Crystal, Method, Remark, Result
MgMo/a-HfSiO₄ stack, DFT (r2SCAN), a learned potential made the glass, work function of the parted electrode 3.31 eV; unrelaxed work of separation 1.49 J/m²
AgCoO₂(101̄0)/SrTiO₃(110) heterojunction, r2SCAN+rVV10 with HSE06 band edges, -, valence offset (film less substrate) 1.14 eV; conduction offset (film less substrate) 0.598 eV
"orthorhombic BaTiO₃(010)/Si(100) junction, fit 2", r2SCAN+rVV10, -, shortest distance across 1.65 Å; interface dipole -1.56 eV
Al(110)/ZnCN₂(110) junction, r2SCAN+rVV10, this method failed a lab check: work of separation, work of separation 0.725 J/m²
YOBr/SnSe₂ bilayer, r2SCAN+rVV10 with HSE06 band edges, this method failed a lab check: barrier for holes, hole barrier from the lower sheet into the upper 1.53 eV
MgI₂/MoSeTe bilayer, HSE06 with r2SCAN's spin-orbit shift, -, theoretical lower sheet's gap 1.59 eV; theoretical upper sheet's gap 4.25 eV
LaSe(100)/NbB₂(101̄1) junction, r2SCAN+rVV10, -, work of separation 1.98 J/m²; shortest distance across 2.58 Å; contact potential -2.02 eV
RbCaF₃(110)/CaF₂(110) junction, r2SCAN+rVV10, -, work of separation 0.784 J/m²; shortest distance across 2.25 Å; interface dipole 1.15 eV